First-principles data

Crystal, Space group, Functional, Remark, Excess enthalpy over a mechanical mixture of I4/mmm CsAuH₃ and I4/mmm RbAuH₃ [meV/atom]
tetragonal Au₂CsH₆Rb, "I4̄m2, No. 119", HSE06 hybrid DFT, doubtful: it includes the strain energy of another functional's geometry, 3.649